AuCuO (Cmme), Co replacing Cu (CoCu), 1 in 8; DFT (PBEsol); net spin moment of the cell: 2.063 μB; largest spin moment on one atom: 1.858 μB
rutile TiO2 (P42/mnm), neutral O vacancy, 48-atom cell; DFT (PBE) (remark: doubtful: the moment doesn't fit the electron count, so bands are partly filled on this k-mesh); net spin moment of the cell: 1.552 μB; largest spin moment on one atom: 0.234 μB